Simulation summary

| crystal | symmetry | functional | result |
|---|---|---|---|
| intermetallic Mo2Mn4InAl | R-3m | r²SCAN | atomic volume 15 Å³ per atom |
| copper magnesium zirconium oxide (Cu2MgZrO4) | I-4m2 | r²SCANh | calculated band-gap energy 1.0 eV |